Calculated properties

Crystal; Symmetry; Case; Functional; Remark; Result
HfO2; Pca21; Si on Hf's site next to a vacancy of O, in its lowest form at each charge; DFT-HSE06; "the supercell may bias an open shell's anisotropy; not checked against measurements"; "lowest principal elastic dipole moment at charge +1 and EF = Ev (positive sign: defect expands the lattice) -23.8 eV; elastic dipole tensor, middle principal component, q = +1, EF at VBM, positive if the defect expands the lattice -14.2 eV; largest principal value of the elastic dipole tensor in charge state +1 with the Fermi level at the VBM (positive for lattice expansion) -2.2 eV"
In4NiLa; No. 63; r2SCAN structure, axes a < c < b; DFT-r2SCAN; -; "product of bulk resistivity and electron mean free path for current along a, with constant mean free path 15.8 ×10⁻¹⁶ Ω m²; ρ₀λ product along b (constant mean free path approximation) 30.1 ×10⁻¹⁶ Ω m²; ρλ along the c axis at constant λ 17.8 ×10⁻¹⁶ Ω m²; ρλ (constant λ, from direction-averaged σ) 19.6 ×10⁻¹⁶ Ω m²"
[Cu(C3H10N2)(H2O)]⁺ in aqueous solution; -; "distorted trigonal planar, singlet, ligand bound by 2 amine N; ligand, in any protonation state: 1,3-diaminopropane"; B3LYP-D4/C-PCM with no outer waters; -; "bond length r(O-H) at the H bearing the most positive charge 0.971 Å; zero-point energy (ZPE) 437.5 kJ mol⁻¹; Cu coordination number 3"
gaseous AlEt2Cl; -; name: chlorodiethylaluminium; ωB97X-D3(BJ); -; "Hirshfeld charge on Al 0.56 e; Hirshfeld partial charge of each Et group -0.16 e; Hirshfeld charge on Cl -0.24 e"
gaseous TiCp(OMe)3; -; name: (cyclopentadienyl)trimethoxotitanium; ωB97M-V//ωB97X-D3(BJ); -; "C 2p character of the orbital vacated on vertical ionization 57 %; O 2p character of the orbital vacated on vertical ionization 34 %; H 1s character of the orbital vacated on vertical ionization 4 %; root-mean-square (RMS) radius of the orbital from which the electron is removed in vertical ionization 2.2 Å"
gaseous MoCpMe; -; name: (cyclopentadienyl)(methyl)molybdenum; ωB97M-V without VV10//ωB97X-D3(BJ); not checked against measurements; α_iso (static, electronic) 16.2 Å^3
amorphous oxide with a metal composition of In:Ga:Zn = 3:1:2; -; "In atom (bonded to 6 O; 3.67 Å from the defect) at interstitial H (charge -1; as H on metal; nearest metals In at 1.8 Å, Ga at 2.2 Å, Zn at 2.3 Å, In at 3.1 Å and In at 3.3 Å)"; DFT-r2SCAN; "not checked against measurements; a learned potential made the glass; usually not the lowest form at this charge; without the cell's charged background, about 0.2 eV higher per unit of positive charge; with the core hole its sign may differ"; "In 1s binding energy shift in the initial-state approximation, relative to the In mean in the pristine film -0.16 eV; initial-state indium 1s core-electron binding energy minus that of the same atom without the defect -0.12 eV"
antipolar o-Hf0.5Zr0.5O2 (Pbca) containing 12.5% Y and 6.25% Ce on a cation basis plus compensating V_O on 3.12% of the O sublattice; -; stress-free, one quasi-random Hf13Zr13Y4Ce2O62 cell; HSE06 on r2SCAN+rVV10 geometries; "not checked against measurements; the polar phase is strongly distorted; a more distorted form of the stress-free polar phase is lower"; energy relative to the polar orthorhombic Pca2_1 phase 13.0 meV per formula unit
gas-phase reaction AlH(CH3)I → AlHI + CH3; -; -; r2SCAN-D4//PBE0-D3(BJ); not checked against measurements; enthalpy of reaction at 298 K 312.8 kJ mol⁻¹
the aqueous cleavage of the Si-N bond of Si(NH2)3-NH2 (a cluster model of silicon nitride) by water (helped by acetic acid); -; 3 further explicit waters, etchant at 1 mol/L, associative path; ωB97M-V/SMD//B3LYP-D4; "this method missed its lab check; in ωB97M-V/SMD it lies below a neighboring minimum, so is no barrier from that side"; relative free energy of the second transition structure (H transfer) at 25 °C, with the sum of the isolated reactants set to zero -9.9 kJ mol⁻¹
clean Cu(111); -; reaction HfCp(NMe2)3 → Hf(NMe2)3* + C5H5* (HfCp(NMe2)3 = (cyclopentadienyl)tris(dimethylamido)hafnium), 0.88 nm² cell; optB88-vdW//r2SCAN+rVV10; "r2SCAN+rVV10 missed its lab check on barriers; a lower path may exist; crowded by its periodic images"; "activation energy from the adsorbed state 1.05 eV; transition-state energy relative to the separated reactants 0.04 eV"
gas-phase DEA channel GeH2(AsH3) + e⁻ → GeH(AsH3)⁻ (rearranged) + H; -; -; CCSD(T)//ωB97X-D3(BJ); not checked against measurements; Eth (thermochemical, 0 K) 0.26 eV